Q: What does GGA-PBEsol give for Li2BaCaBi2 [C2/m]?
A: The bulk modulus K is 33 GPa.

Task: estimate the PBEsol+DMFT result for a (001)-oriented β-Mn-type Mo3Al2C surface (film thickness 3.4 Å).
Answer: largest paramagnetic-state d-shell local moment at long times 0.304 Bohr magnetons, highest instantaneous on-site magnetic moment of the d electrons 1.801 Bohr magnetons and QP mass enhancement 1.181

Q: What does r2SCAN+rVV10 give for TaIrNiZn [I-4m2]?
A: The mean density of states in a window of roughly ±0.4 eV centred on E_F is 0.452 states/eV per atom.

Task: estimate the LDA result for tetragonal Cr12Ga2Sn intermetallic [I4/m].
Answer: mean density of states in a window of roughly ±0.4 eV centred on E_F 0.690 states/eV per atom